Calculations on the (101) facet of Ti₃Mo₂Zn in P4/mmm (12.0 Å film) with PET-OMat-S (machine-learned potential) yield an E_surf of 2.09 J m-2.

With r2SCAN, we obtain for a neutral nitrogen vacancy (V(N)) (site 5 of 7) in InGa₇N₇As in Pm (32-atom cell, from the pure elements) an energy of formation of 3.50 eV.